When a Ta-for-Rh substitution (Ta<sub>Rh</sub>) in NbRh (P4/mmm) (substituted fraction x = 1/16) is calculated with optB86b-vdW, the density of states within about 0.4 eV of the Fermi level is 0.813 states/eV per atom.
We ran DFT (PBEsol) on a Sr-for-Np substitution (Sr<sub>Np</sub>) in NpAl<sub>2</sub> (Fd-3m) (12.5% Sr-doped) and found that its density of states within about 0.4 eV of the Fermi level is 1.780 states/eV per atom, its spin polarisation near the Fermi level is 68.52 %, its net spin moment of the cell is 29.94 μB and its largest spin moment on one atom is 3.728 μB.